Calculated properties

| Crystal | Case | Functional | Remark | Bulk-referenced ionization potential on the side with the higher vacuum level [eV] | Bulk-referenced ionization potential on the side with the lower vacuum level [eV] |
|---|---|---|---|---|---|
| a free-standing (112) film of 8 cation layers cut from tetragonal (P42/nmc) Hf0.5Zr0.5O2 | indexed on a 3.6 × 3.6 × 5.2 Å cell, Hf and Zr in alternate planes, with 1 × (O replaced by 2 F) on each face per 37 Å² cell | one-shot HSE06 on r2SCAN+rVV10 orbitals and geometries | this method missed its lab check; it may have no barrier to the lower form; only metastable; the k-mesh can miss a band edge | 9.80 | 9.59 |